crystal; method; remark; Eth (thermochemical, 0 K) [eV]
the gas-phase dissociative electron attachment e⁻ + IrMeCl → IrMe⁻ + Cl; CCSD(T)//ωB97X-D3(BJ); "not checked against measurements; a ground state's spin is unsure"; 2.06